- Mg3CdSe4 in P-43m: r2SCAN+rVV10 vibrational free energy at 50 K 32 meV per atom, vibrational free energy at 100 K 27 meV per atom, vibrational free energy at 200 K 6 meV per atom, vibrational free energy at 298 K -25 meV per atom, vibrational free energy at 600 K -163 meV per atom, vibrational free energy at 1000 K -405 meV per atom
- YbBr₂ (ytterbium dibromide) in Pbca, No. 61: r2SCAN+rVV10 vibrational free energy at 50 K 16 meV per atom, vibrational free energy at 100 K 8 meV per atom, vibrational free energy at 200 K -23 meV per atom, vibrational free energy at 298 K -66 meV per atom, vibrational free energy at 600 K -243 meV per atom, vibrational free energy at 1000 K -537 meV per atom
- MgTe in R3m: r2SCAN+rVV10 vibrational free energy at 50 K 28 meV per atom, vibrational free energy at 100 K 22 meV per atom, vibrational free energy at 200 K -1 meV per atom, vibrational free energy at 298 K -36 meV per atom, vibrational free energy at 600 K -184 meV per atom, vibrational free energy at 1000 K -441 meV per atom
- orthorhombic samarium manganite: r2SCAN+U vibrational free energy at 50 K 61 meV per atom, vibrational free energy at 100 K 60 meV per atom, vibrational free energy at 200 K 50 meV per atom, vibrational free energy at 298 K 33 meV per atom, vibrational free energy at 600 K -56 meV per atom, vibrational free energy at 1000 K -230 meV per atom
- Ca₃Ge₃Mo₂O₁₂ in Ia-3d, No. 230: r2SCAN+U vibrational free energy at 50 K 70 meV per atom, vibrational free energy at 100 K 69 meV per atom, vibrational free energy at 200 K 61 meV per atom, vibrational free energy at 298 K 46 meV per atom, vibrational free energy at 600 K -35 meV per atom, vibrational free energy at 1000 K -198 meV per atom
- Cs2NaMnF6 in I4/mmm: r2SCAN+U vibrational free energy at 50 K 38 meV per atom, vibrational free energy at 100 K 35 meV per atom, vibrational free energy at 200 K 18 meV per atom, vibrational free energy at 298 K -10 meV per atom, vibrational free energy at 600 K -135 meV per atom, vibrational free energy at 1000 K -359 meV per atom
- ordered Mg₀.₂Zn₀.₈S in P3m1, No. 156: r²SCAN vibrational free energy at 50 K 40 meV per atom, vibrational free energy at 100 K 37 meV per atom, vibrational free energy at 200 K 22 meV per atom, vibrational free energy at 298 K -3 meV per atom, vibrational free energy at 600 K -121 meV per atom, vibrational free energy at 1000 K -336 meV per atom
- Cs2NiFe(CN)6 in Fm-3m: r²SCAN vibrational free energy at 50 K 98 meV per atom, vibrational free energy at 100 K 95 meV per atom, vibrational free energy at 200 K 82 meV per atom, vibrational free energy at 298 K 61 meV per atom, vibrational free energy at 600 K -34 meV per atom, vibrational free energy at 1000 K -211 meV per atom
- W3MoTe2Se6 in P-6m2: r2SCAN+rVV10 vibrational free energy at 50 K 33 meV per atom, vibrational free energy at 100 K 30 meV per atom, vibrational free energy at 200 K 12 meV per atom, vibrational free energy at 298 K -16 meV per atom, vibrational free energy at 600 K -144 meV per atom, vibrational free energy at 1000 K -374 meV per atom
- CoCaSr₃O₆ in R-3c, No. 167: r2SCAN+U vibrational free energy at 50 K 56 meV per atom, vibrational free energy at 100 K 54 meV per atom, vibrational free energy at 200 K 44 meV per atom, vibrational free energy at 298 K 26 meV per atom, vibrational free energy at 600 K -67 meV per atom, vibrational free energy at 1000 K -249 meV per atom
- Ca2WO5 in C2: r²SCAN vibrational free energy at 50 K 66 meV per atom, vibrational free energy at 100 K 65 meV per atom, vibrational free energy at 200 K 55 meV per atom, vibrational free energy at 298 K 38 meV per atom, vibrational free energy at 600 K -51 meV per atom, vibrational free energy at 1000 K -224 meV per atom
- CrOF3 in P41: r2SCAN+U vibrational free energy at 50 K 67 meV per atom, vibrational free energy at 100 K 65 meV per atom, vibrational free energy at 200 K 55 meV per atom, vibrational free energy at 298 K 37 meV per atom, vibrational free energy at 600 K -55 meV per atom, vibrational free energy at 1000 K -231 meV per atom